DFT results

(111)-oriented KSrRhNbO6 surface [Fddd, No. 70] / PBEsol / surface energy 1.06 J/m^2
(010)-oriented Li5BO4 surface [Pmmn, No. 59] / r2SCAN / surface energy 0.78 J/m^2
(101)-oriented VO surface [R-3m, No. 166] / r2SCAN / surface energy 1.62 J/m^2
(10-12)-oriented CrRu3 surface [P63/mmc, No. 194] / r2SCAN / surface energy 2.80 J/m^2